Simulation summary

Formula  Symmetry  System  Functional  Free-carrier plasma frequency ωp [eV]
CsCu2Se2  I4/mmm  -  r²SCAN, from the optical spectrum  2.48
Li7Pb2  P-3m1  -  r²SCAN, from the optical spectrum  3.76
ScTaNb4S18  Pm  -  r²SCAN, from the optical spectrum  1.93
Sc6SeS4  C2/m  -  r²SCAN, from the optical spectrum  2.43
Ca2Sc4SiSe5  P2/m  -  r²SCAN, from the optical spectrum  2.91
In4BiTe2  I41/amd  -  r²SCAN+rVV10, from the optical spectrum  3.48
Sc7Ti2TaN10  P-1  -  r²SCAN, from the optical spectrum  4.85
B2 IrAl  Pm-3m  wavelength: 633, thickness: 10  r²SCAN, from the optical spectrum  4.36
Cs8Po  I4/m  wavelength: 555, thickness: 200  r²SCAN, from the optical spectrum  1.64